Task: estimate the r2SCAN+rVV10 result for I4/mmm Y2BiO2(001) on Fm-3m NaCl(100) (remark: this method failed a lab check: work of separation).
Answer: work of separation 0.302 J/m²

Task: estimate the r2SCAN+rVV10 with HSE06 band edges result for a bcc Ta(111) contact on hexagonal MoTe2(0001) (remark: this method failed a lab check: a barrier's change between two metals on one substrate).
Answer: electron barrier 0.343 eV and hole barrier 0.865 eV

Task: estimate the r2SCAN+rVV10 result for body-centered tetragonal In(001) on a HfO2(010) (Pbca) substrate (remark: this method failed a lab check: work of separation).
Answer: work of separation 0.759 J/m²

Q: What does r2SCAN+rVV10 give for fcc Pt(111) on an orthorhombic Ag3Sn(100) substrate?
A: The work of separation is 2.99 J/m², the shortest distance across is 2.62 Å and the contact potential is 1.32 eV.

Q: What does r2SCAN+rVV10 with HSE06 band edges give for rhombohedral MoS2(0001) on cubic SrF2(111)?
A: The valence offset (film less substrate) is 3.84 eV and the conduction offset (film less substrate) is -3.82 eV.

Q: What does r²SCAN give for Ni3Si on Ge(110)?
A: The interface energy is 0.720 J/m².

Q: What does r2SCAN+rVV10 with HSE06 band edges give for trigonal Te(10-10) on hexagonal CdSe(11-20)?
A: The valence offset (film less substrate) is 1.26 eV and the conduction offset (film less substrate) is 0.217 eV.

Q: What does r2SCAN with HSE06 band edges give for RhTa on amorphous SiO2 (remark: a learned potential made the glass; doubtful)?
A: The hole barrier is 5.02 eV.